DFT results

DFT-HSE06 gives a Ge dopant on a Ga site (Ge<sub>Ga</sub>) in VGa<sub>3</sub>O<sub>7</sub> (R3m) (1 in every 9 substituted) a computed HOMO-LUMO energy gap ΔE<sub>HL</sub> of 2.573 eV, a total magnetization of the cell of 1 μ_B and a maximum spin magnetic moment on a single atom of 0.943 μ_B.
PET-OMat-S+D3(BJ) (machine-learned potential) predicts that VScYAsO<sub>8</sub> (I-4m2) has a V/N of 13 Å^3/atom.
DFT-r2SCAN gives the (001) surface of TiNb (P4/nmm) (12.9 Å film) an average DOS within approximately ±0.2 eV of the Fermi level of 1.401 states/eV per atom.
DFT-r2SCAN predicts that an Au dopant on a vanadium site (Au<sub>V</sub>) (10-fold site) in V<sub>3</sub>SrO<sub>7</sub> (Pmmn) (Au doping level: 16.7%) has a total magnetization of the cell of 4 μ_B and a maximum spin magnetic moment on a single atom of 0.766 μ_B.
DFT-r2SCAN predicts that the (10-10) surface plane of Ga<sub>4</sub>CuNi<sub>2</sub>Y (R-3m) (4.7 Å thick film) has a nearest-neighbor distance averaged over all atoms of 2.462 Å, a separation of the film's two opposite outermost atomic planes of 4.151 Å and a minimum distance between any two atoms of 2.338 Å.
DFT-PBEsol predicts that a Mn dopant on a Ti site (Mn<sub>Ti</sub>) in Ti<sub>2</sub>Sr<sub>2</sub>As<sub>2</sub>OF<sub>2</sub> (I4/mmm) (Mn doping level: 12.5%) has an average DOS within approximately ±0.4 eV of the Fermi level of 0.366 states/eV per atom, a spin polarisation in the vicinity of the Fermi level of -2.62 %, a total magnetization of the cell of 1.437 μ_B and a maximum spin magnetic moment on a single atom of 2.459 μ_B.
rMGGAC predicts that the (0 0 1) surface plane of Mo<sub>4</sub>V (C2/m) (5.3 Å thick film) has a computed VBM–CBM gap of 0.0 eV.
HSE06+D3 gives Zr<sub>2</sub>HfS<sub>3</sub>Se<sub>3</sub> (Cm) a mean nearest-neighbour (NN) distance of zirconium for a coordination number of 6 of 2.619 Å.
DFT-PBEsol predicts that a Cu dopant on a Ru site (Cu<sub>Ru</sub>) (site 3 of 3) in CoRh<sub>3</sub>Ru<sub>3</sub> (R3m) (Cu doping level: 16.7%) (remark: doubtful) has an average DOS within approximately ±0.4 eV of the Fermi level of 1.169 states/eV per atom and a total magnetization of the cell of 3.921 μ_B.
DFT-HSE06 predicts that Mg substituting for Na in NaO3Cl (P213) (1 in 8) has a computed largest gap near E<sub>F</sub> of 5.365 eV, a computed HOMO-LUMO energy gap ΔE<sub>HL</sub> of 0.441 eV, a total magnetization of the cell of 1 μ_B and a maximum spin magnetic moment on a single atom of 0.081 μ_B.
PBEsol+DMFT gives a Mo dopant on a Pd site (Mo<sub>Pd</sub>) in CsCl-type InPd (1 in every 16 substituted) a largest long-lived d-shell local moment in the paramagnetic state of 0.268 μ_B and a largest instantaneous d-shell moment m<sub>inst</sub> of 1.847 μ_B.
MS-PBEl gives a neutral Se-site vacancy (V<sub>Se</sub>) (site 2 of 4) in a sheet of TiHf<sub>2</sub>Se<sub>4</sub>Te<sub>2</sub> (27-atom cell, chemical potentials of the pure elements) (remark: doubtful: it includes the strain energy of another functional's geometry) an E<sub>form</sub> of 2.8 eV.
DFT-r2SCAN predicts that the (1 1 0) surface plane of Cr<sub>2</sub>WTa (Fm-3m) (6.4 Å thick film) has a nearest-neighbor distance averaged over all atoms of 2.576 Å, a separation of the film's two opposite outermost atomic planes of 4.370 Å and a minimum distance between any two atoms of 2.551 Å.
DFT-r2SCAN predicts that the (1 0 1) surface plane of W<sub>4</sub>V<sub>5</sub>Ta (P4/mmm) (9.0 Å thick film) has a surface energy σ of 3.4 J/m2.
DFT (LDA) predicts that a Ga dopant on a Si site (Ga<sub>Si</sub>) (site 3 of 5) in Sn<sub>6</sub>GeSi<sub>5</sub> (Pm) (1 in every 10 substituted) has an average DOS within approximately ±0.4 eV of the Fermi level of 0.169 states/eV per atom.
DFT-PBEsol gives a Se dopant on a Ru site (Se<sub>Ru</sub>) in Ru<sub>2</sub>Ca<sub>2</sub>O<sub>7</sub> (I4<sub>1</sub>/amd) (1 in every 8 substituted) an average DOS within approximately ±0.4 eV of the Fermi level of 0.589 states/eV per atom.